{"compound": "Si₃₈Se₆₂ glass", "method": "r2SCAN with HSE06's shift", "remark": "a learned potential made the glass; this method failed a lab check: Tauc gap, between like materials", "calculated optical gap E_opt from Tauc extrapolation [eV]": 2.51}
{"compound": "amorphous Al62B20Si18 oxynitride with 50% N", "method": "r2SCAN with HSE06's shift", "remark": "a learned potential made the glass", "calculated optical gap E_opt from Tauc extrapolation [eV]": 4.70, "n(633 nm)": 1.832}
{"compound": "amorphous Hf32La30Si22Al16 oxide", "method": "r2SCAN with HSE06's shift", "remark": "a learned potential made the glass", "calculated optical gap E_opt from Tauc extrapolation [eV]": 5.87, "n(633 nm)": 1.885}
{"compound": "Zr₀.₅₂Hf₀.₃₇Sc₀.₁₁O₀.₇₉₇N₀.₇₆₆ glass", "method": "r2SCAN with HSE06's shift", "remark": "a learned potential made the glass", "calculated optical gap E_opt from Tauc extrapolation [eV]": 3.17, "n(633 nm)": 2.552}
{"compound": "amorphous Ta55Al25La13Si7 oxide", "method": "r2SCAN with HSE06's shift", "remark": "a learned potential made the glass", "calculated optical gap E_opt from Tauc extrapolation [eV]": 4.95, "n(633 nm)": 1.948}
{"compound": "(Al₂O₃)₀.₆₁₃(HfO₂)₀.₃₈₇ glass", "method": "r2SCAN with HSE06's shift", "remark": "a learned potential made the glass", "calculated optical gap E_opt from Tauc extrapolation [eV]": 5.95, "n(633 nm)": 1.790}
{"compound": "As₂₁Sb₄₅Te₂₆Se₈ glass", "method": "r2SCAN with HSE06's shift", "remark": "a learned potential made the glass; this method failed a lab check: Tauc gap, between like materials", "calculated optical gap E_opt from Tauc extrapolation [eV]": 0.394}
{"compound": "amorphous Si64Al20Ti16 oxide", "method": "r2SCAN with HSE06's shift", "remark": "a learned potential made the glass", "calculated optical gap E_opt from Tauc extrapolation [eV]": 4.59, "n(633 nm)": 1.611}
{"compound": "Ga₁₇Sb₂₇Te₅₀Se₆ glass", "method": "r2SCAN with HSE06's shift", "remark": "a learned potential made the glass; this method failed a lab check: Tauc gap, between like materials", "calculated optical gap E_opt from Tauc extrapolation [eV]": 0.760}
{"compound": "Ge₃₈Te₃₉Se₂₃ glass", "method": "r2SCAN with HSE06's shift", "remark": "a learned potential made the glass; this method failed a lab check: Tauc gap, between like materials", "calculated optical gap E_opt from Tauc extrapolation [eV]": 0.613}
{"compound": "Si₀.₈₃Mg₀.₁₇O₁.₆₇N₀.₁₀₇ glass", "method": "r2SCAN with HSE06's shift", "remark": "a learned potential made the glass", "calculated optical gap E_opt from Tauc extrapolation [eV]": 6.52, "n(633 nm)": 1.538}
{"compound": "amorphous Sb41Se59", "method": "r2SCAN with HSE06's shift", "remark": "a learned potential made the glass; this method failed a lab check: Tauc gap, between like materials", "calculated optical gap E_opt from Tauc extrapolation [eV]": 1.35}
{"compound": "(B₂O₃)₀.₄₂₁(SiO₂)₀.₄₁₃(P₂O₅)₀.₀₈₇(Li₂O)₀.₀₇₉ glass", "method": "r2SCAN with HSE06's shift", "remark": "a learned potential made the glass", "calculated optical gap E_opt from Tauc extrapolation [eV]": 7.69, "n(633 nm)": 1.508}
{"compound": "Hf₀.₇₁Si₀.₂₉O₁.₃₈₁N₀.₄₁₃ glass", "method": "r2SCAN with HSE06's shift", "remark": "a learned potential made the glass", "calculated optical gap E_opt from Tauc extrapolation [eV]": 4.06, "n(633 nm)": 2.102}
{"compound": "(TiO₂)₀.₅₉(BaO)₀.₄₁ glass", "method": "r2SCAN with HSE06's shift", "remark": "a learned potential made the glass", "calculated optical gap E_opt from Tauc extrapolation [eV]": 4.60, "n(633 nm)": 2.021}
{"compound": "(Ta₂O₅)₀.₅₉(Y₂O₃)₀.₄₁ glass", "method": "r2SCAN with HSE06's shift", "remark": "a learned potential made the glass", "calculated optical gap E_opt from Tauc extrapolation [eV]": 4.88, "n(633 nm)": 2.071}